First-principles data

Within PET-OMat-S (machine-learned potential), La<sub>3</sub>Au<sub>3</sub>Al<sub>4</sub>Ga<sub>2</sub> [Cm] is found to have a shear sound speed (polycrystalline) of 2.225 km s⁻¹ and a θ<sub>D</sub>^el of 260.8 K. A neutral I vacancy (site 1 of 2) in BaSrTl2I6 [R3] (30-atom cell) was studied in r²SCAN+D3(BJ)-ATM, where its calculated maximum gap around the Fermi energy equals 2.362 eV and its calculated HOMO-LUMO gap equals 0.754 eV. Within HSE06, the NiPtBi<sub>2</sub> (11-20) surface [P-3m1] (4.3 Å thick film) (remark: doubtful: it includes the strain energy of another functional's geometry) is found to have a surface energy σ of 0.51 J/m2. the SrAu<sub>3</sub> (10-10) surface [R-3m] (12.1 Å thick film) was studied in HISS, where its calculated band gap E<sub>g</sub> equals 0.00 eV. Within SG4, Sc<sub>3</sub>ZrGe<sub>2</sub>C<sub>2</sub> [P3m1] is found to have a DOS within ~0.4 eV of E<sub>F</sub> of 0.298 states/eV per atom. the InTaO<sub>3</sub> (110) surface [C2/m] (12.5 Å thick film) was studied in PBEsol, where its calculated smallest valence-to-conduction band gap at the same k-point equals 1.908 eV. Within PBEsol, In<sub>5</sub>SnSb<sub>2</sub>AsTe [P1] is found to have a formation enthalpy of -0.10 eV per atom. Within r²SCAN+rVV10, S substituting for Br (next to 2 Mg and 1 Ni) in Mg2NiBr6 [C2/m] (1 in 18) is found to have a total spin moment m<sub>s</sub> of the cell of 5 Bohr magnetons and a largest local spin magnetic moment μ<sub>spin</sub> of 1.548 Bohr magnetons. Within HSE06, a neutral vanadium-on-silver antisite in K<sub>2</sub>AgVS<sub>4</sub> [C2/c] (32-atom host supercell, chemical potentials taken from the elemental phases) is found to have an E<sub>f</sub> of -2.00 eV. Ag<sub>7</sub>Cu<sub>2</sub> [C2/m] was studied in HSE06, where its DOS within ~0.4 eV of E<sub>F</sub> equals 0.225 states/eV per atom. A neutral palladium-on-aluminum antisite (Pd<sub>Al</sub>) in BaPd<sub>2</sub>Al [R-3m] (52-atom simulation cell) was studied in PBEsol, where its DOS within ~0.4 eV of E<sub>F</sub> equals 0.450 states/eV per atom. the La<sub>2</sub>ZnSi (010) surface [P2<sub>1</sub>/m] (4.1 Å thick film) was studied in r²SCAN, where its surface energy σ equals 0.92 J/m2. Within HSE06, Pb substituting for In in Zr3ZnIn2 [P4/mmm] (1 in 18) is found to have a substitutional energy of 0.41 eV. The neutral niobium vacancy (V<sub>Nb</sub>) in NbWRuCo<sub>5</sub> [Pmm2] (32-atom simulation cell) was studied in HSE12s, where its DOS within ~0.4 eV of E<sub>F</sub> equals 0.372 states/eV per atom. Ir<sub>2</sub>BiO<sub>6</sub> [P-31m] was studied in r²SCAN (remark: not the ground state), where its DOS within ~0.4 eV of E<sub>F</sub> equals 0.468 states/eV per atom, its spin polarization around the Fermi energy equals -42.39 % and its largest local spin magnetic moment μ<sub>spin</sub> equals 0.588 Bohr magnetons. B2 NiMn was studied in PBEsol, where its DOS within ~0.4 eV of E<sub>F</sub> equals 0.803 states/eV per atom, its spin polarization around the Fermi energy equals -40.83 % and its largest local spin magnetic moment μ<sub>spin</sub> equals 3.425 Bohr magnetons. Within PET-OMat-S (machine-learned potential), Hf<sub>4</sub>GeSi [P4/mcc] (remark: without LO-TO splitting) is found to have a maximum zone-center phonon frequency (no LO-TO splitting) of 338 cm⁻¹. Silicon incorporated on the gallium sublattice (Si<sub>Ga</sub>) in MgGa<sub>3</sub> [Pm-3m] (1 out of 24) was studied in r²SCAN, where its substitutional energy equals 0.70 eV. MnFe<sub>7</sub> [P4/mmm] was studied in PBEsol, where its a-axis lattice constant equals 3.942 Å and its length of lattice vector c equals 5.556 Å. Within PBEsol+DMFT, WNiAl<sub>2</sub> [Fm-3m] is found to have a largest long-lived d-shell local moment in the paramagnetic state of 0.018 Bohr magnetons and a maximum equal-time d-shell moment of 0.978 Bohr magnetons. Within HSE03, the (001) surface of Nb2W [I4/mmm] (9.7 Å film) is found to have a DOS within ~0.2 eV of E<sub>F</sub> of 0.967 states/eV per atom. The (0001) surface of SiGe [P-6m2] (12.9 Å film, hydrogen-capped) was studied in r²SCAN, where its slab thickness between the outermost non-H nuclei equals 10.38 Å and its closest contact distance among atoms other than hydrogen equals 2.364 Å. The neutral nickel vacancy (V<sub>Ni</sub>) (site 4 of 5) in Mn<sub>2</sub>FePdNi<sub>8</sub> [Amm2] (24-atom simulation cell) was studied in HSE12 (remark: doubtful: the cells may be in different spin or electronic states, so their differences needn't come from the stated change), where its DOS within ~0.4 eV of E<sub>F</sub> equals 0.209 states/eV per atom, its spin polarization around the Fermi energy equals -13.14 %, its total spin moment m<sub>s</sub> of the cell equals 36.38 Bohr magnetons and its largest local spin magnetic moment μ<sub>spin</sub> equals 4.129 Bohr magnetons. Within PBEsol, the Co<sub>3</sub>PtNi<sub>3</sub> (0001) surface [P6<sub>3</sub>/m] (10.2 Å thick film) is found to have a magnetization M of 1.11 Bohr magnetons per atom. Within r²SCAN+D3(BJ), arsenic incorporated on the sulfur sublattice (As<sub>S</sub>) (site 1 of 7) in TaMo<sub>3</sub>S<sub>7</sub>Te [P3m1] (1 out of 28) is found to have an a-axis lattice constant of 3.254 Å, a length of lattice vector c of 24.96 Å, an average bond length at the dopant site (3 nearest neighbors) of 2.580 Å and a per-atom volume change ΔV/V<sub>0</sub> of 0.384 %. Phosphorus incorporated on the polonium sublattice (P<sub>Po</sub>) in Ba<sub>2</sub>CuPoO<sub>6</sub> [Fm-3m] (1 out of 4) was studied in r²SCAN, where its DOS within ~0.4 eV of E<sub>F</sub> equals 0.438 states/eV per atom. The neutral nitrogen vacancy (V<sub>N</sub>) (site 1 of 2) in YTaN<sub>2</sub>O [Pmc2<sub>1</sub>] (40-atom host supercell, chemical potentials taken from the elemental phases) was studied in SevenNet-0 (machine-learned potential), where its E<sub>f</sub> equals 3.14 eV. Within r²SCAN, the MgAu<sub>8</sub>Ga<sub>2</sub> (001) surface [C2/m] (12.4 Å thick film) is found to have a work function of 4.63 eV. Within PBEsol+DMFT, the BaFeTeO<sub>6</sub> (11-20) surface [P312] (10.2 Å thick film) is found to have a largest long-lived d-shell local moment in the paramagnetic state of 3.868 Bohr magnetons and a maximum equal-time d-shell moment of 3.978 Bohr magnetons. The (101) surface of La3Ti2N6 [I4/mmm] (7.7 Å film) was studied in HSE06 (remark: doubtful: it includes the strain energy of another functional's geometry), where its surface energy σ equals 1.19 J/m2. A neutral nitrogen interstitial defect (N<sub>i</sub>) in Ce<sub>5</sub>Fe<sub>2</sub>B<sub>6</sub> [R-3m] (52-atom host supercell, chemical potentials taken from the elemental phases) was studied in PET-OMat-S (machine-learned potential), where its E<sub>f</sub> equals -2.14 eV. Within mBEEF, Pb substituting for Al in CaPt2AlGe [P4/nmm] (25% Pb) is found to have a DOS within ~0.4 eV of E<sub>F</sub> of 0.504 states/eV per atom.